Computed values

GGA-PBEsol run on Rb5ClI4 (001) [#71], 12.7 Å thick film finished: electron affinity = 1.67 eV